[PBEsol] SiC3 [R3m]: lattice parameter a = 2.818 angstrom, cell parameter along the c axis = 14.03 angstrom, ρ_calc = 3.312 g cm⁻³, average nearest-neighbor distance = 1.638 angstrom, shortest interatomic contact = 1.530 angstrom
[PBEsol] Zn₂PI(112̄0) slab [#160], d_slab = 8.1 Å: specific surface energy = 0.3 J/m^2
[PBE] rock-salt ScN(001) slab [#225], d_slab = 13.5 Å (remark: doubtful: it includes the strain energy of another functional's geometry): specific surface energy = 1.2 J/m^2
[SevenNet-l3i5 (machine-learned potential)] VRuO₄(100) slab [#65], d_slab = 13.0 Å: specific surface energy = 1.0 J/m^2
[optB86b-vdW] Co₂PdSi₆(101̄0) slab [#164], d_slab = 13.1 Å: N(E) within ~0.2 eV of EF = 0.358 states/eV per atom
[r2SCAN] zinc-blende BeS [F-43m], As substituting for S, 6.25% As: computed largest gap near EF = 2.862 eV, computed HOMO-LUMO energy gap ΔEHL = 0.000 eV [experiment: undoped BeS (F-43m): band gap = 5.5 eV]
[PBE] Ti₂Hf₂CN(010) slab [#65], d_slab = 3.8 Å: N(E) within ~0.2 eV of EF = 1.109 states/eV per atom
[PET-OMat-S (machine-learned potential)] InAlGa₈As₁₀ [#81]: atomic volume = 24 Å^3/atom
[r2SCAN] Pt₂Si₃(0001) slab [#194], d_slab = 12.1 Å: N(E) within ~0.2 eV of EF = 0.284 states/eV per atom
[LDA] La₂Si₃O₉ [#176], neutral missing La atom (v_La), supercell size: 28 atoms: average nearest-neighbor outward relaxation at the defect site = 0.251 angstrom, maximum host-atom displacement = 0.575 angstrom
[PBEsol+D3] In2Ga2SeS3, sheet (remark: doubtful): electron affinity χ = 4.3 eV
[WC] Pb₅Se₄Te(100) slab [#12], d_slab = 12.6 Å: computed direct gap Eg,dir = 0.597 eV
[PBEsol] Fe, (110) film, about 14 Å thick, with Ni for the outermost Fe: average nearest-neighbor distance = 2.393 angstrom, vertical distance between the top and bottom atoms = 11.80 angstrom, nearest-neighbor distance between a substituted site and the rest of the film = 2.370 angstrom
[PBEsol] TiZrO₄(100) slab [#119], d_slab = 5.9 Å: IP = 6.7 eV
[MACE-MPA-0 (machine-learned potential)] Cd₂SSe [#160], Br-for-S substitution (Br_S), biaxial ε∥ = +0.5% in (0001) ({111} in cubic indices), 1/7 substitution: energy of substitution = 0.1 eV
[PBE] Bi2Te3-type In₂Te₃ [#166], nanosheet, 2L (remark: doubtful): N(E) within ~0.2 eV of EF = 0.329 states/eV per atom
[HSE06@PBE] CuPt-ordered GaAlAs2 [R3m], (11-20) surface, 14.0 Å film: computed VBM–CBM gap = 1.4 eV
[revPBE] Zr₃Hf₂S₁₀, Cl-for-S substitution (Cl_S) (site 2 of 5) in a sheet, substitution level 1/20 (remark: doubtful: it includes the strain energy of another functional's geometry): energy of substitution = -0.2 eV
[LDA] Cu₂Y(100) slab [#74], d_slab = 8.5 Å: N(E) within ~0.2 eV of EF = 0.634 states/eV per atom
[PBE+D3] In₃AlN₄ [#221] (remark: doubtful: the cell and its end members may not have kept one structure): E_mix (ref. AlN and InN, both Fm3̄m) = 197.0 meV/atom
[r2SCAN] IrRuO₄(100) slab [#113], d_slab = 8.9 Å: electron work function = 6.0 eV
[PET-OMAD-S (machine-learned potential)] galena (PbS) [Fm-3m], (110) surface, 10.4 Å film: specific surface energy = 0.6 J/m^2
[PBEsol] eta-Sn₄Au(001) slab [#68], d_slab = 13.3 Å (remark: doubtful: it includes the strain energy of another functional's geometry): specific surface energy = 0.6 J/m^2
[PBEsol] CrCuSe₂(112̄0) slab [#160], d_slab = 3.7 Å: electron work function = 4.8 eV
[PBEsol] hexagonal GeO₂(0001) slab, d_slab = 5.7 Å (remark: doubtful): computed direct gap Eg,dir = 1.950 eV [experiment: bulk GeO2 (hexagonal, quartz type, P3121): band gap = 6.6 eV]
[r2SCAN] GaB5As6 [Cm], neutral Ga-on-B antisite (site 4 of 5), 36-atom cell, from the pure elements (remark: doubtful: it includes the strain energy of another functional's geometry): ΔEf = 0.2 eV
[HSE06] TiHfO₄ [#18]: computed VBM–CBM gap = 4.3 eV [experiment: TiHfO4 (orthorhombic, Pbcn): optical gap = 3.42 eV (nanostructure, nanocrystalline sputtered film, allowed indirect transition, optical transmission)]
[LDA] W₂Te₃S [#8], nanosheet, 1L nanosheet: computed direct gap Eg,dir = 1.105 eV
[PET-OMAD-S+D3(BJ) (machine-learned potential)] Mg2ZnSi3N6 [Cm]: bulk elastic modulus = 171 GPa
[PBEsol] Rb₄PCl(100) slab [#31], d_slab = 10.7 Å: electron affinity χ = 1.9 eV
[rVV10] NbTaPdSe₆ [#8], nanosheet, 1L nanosheet: N(E) within ~0.2 eV of EF = 0.155 states/eV per atom
[MACE-MPA-0 (machine-learned potential)] Sn₂Li₅ [#166], neutral missing Li atom (v_Li) (next to 5 Li and 3 Sn), Sn-rich environment, 28 atoms per supercell: ΔEf = 0.4 eV